| Formula | Space group | Case | Functional | Result |
|---|---|---|---|---|
| ZrTa2B6 | P6/mmm | (10-12) surface | r2SCAN | surface energy 2.50 J/m² |
| rhombohedral ordered ScTe₀.₅S₀.₅ | R3m | - | r2SCAN | volume 21.2 Å³ per atom |